Calculated properties

fluorinated monoclinic HfO2(001), with 7.6 bridging F per nm², then modified (added HF: 5.7 per nm²), recoil ejection of H2O from the surface, kick along the outward normal to the group H2O as a whole, which has 1 O-Hf bond to the surface and whose O lies 0.31 Å below the highest atom, 1.06 nm² cell at 0 K | RPBE on r2SCAN geometries (remark: not checked against measurements) | frozen-atom removal energy (to take neutral H2O far away with every atom frozen) 0.92 eV
initially bare Cu(111), then modified (added F: 6.1 per nm²), recoil ejection of Cu from the surface, kick along the outward normal to the Cu atom, which has 9 Cu-Cu and 1 Cu-F bonds to the surface and lies 1.44 Å below the highest atom, 0.66 nm² cell at 0 K | r2SCAN (remark: this method missed its lab check on differences between elements' cohesive energies) | frozen-atom removal energy (to take neutral Cu far away with every atom frozen) 4.51 eV
(0001) surface of α-quartz SiO2, originally bare and siloxane-terminated, then dosed with 3.5 HCl per nm², recoil ejection of OH from the surface, kick along the outward normal to the group OH as a whole, which has 1 O-Si bond to the surface and whose O lies 0.72 Å below the highest atom, 1.44 nm² cell at 0 K | PBEsol on r2SCAN geometries (remark: not checked against measurements) | frozen-atom removal energy (to take neutral OH far away with every atom frozen) 6.22 eV
(100) surface of TiN, initially bare, where 2.8 N per nm² are each replaced by 3 Cl, recoil ejection of Cl from the surface, kick along the outward normal to the Cl atom, which has 3 Cl-Ti bonds to the surface and lies 1.02 Å below the highest atom, 0.71 nm² cell at 0 K | PBEsol on r2SCAN geometries (remark: not checked against measurements) | frozen-atom removal energy (to take neutral Cl far away with every atom frozen) 4.98 eV